First-principles data

[RPBE on rescaled r²SCAN geometries] HfB2 in P6/mmm, C trapped at a vacancy of Hf (remark: not checked against measurements): log10 of the vacancy-to-host-atom ratio at which half of the carbon is trapped at 100 °C = -16.8, log10 of the vacancy-to-host-atom ratio at which half of the carbon is trapped at 400 °C = -10.0, log10 of the vacancy-to-host-atom ratio at which half of the carbon is trapped at 800 °C = -6.9